{"compound": "the reaction Ir(C2H4)2(acac)* → Ir(C2H4)2* + acac* on Ir(211) precovered with 7.7 CO per nm²", "system": "1.82 nm² cell, acac: acetylacetonate", "method": "rev-vdW-DF2", "remark": "the barrier may be too high, as the path starts above the reactants' lowest state; DFT didn't follow the whole path", "dTS(Ir-O), breaking bond [Å]": 2.19, "magnitude of the TS imaginary frequency with the slab atoms held fixed [cm⁻¹]": 77, "q_Bader(ads) at the TS [e]": 0.35, "ΔZPE‡ (forward) [eV]": -0.02}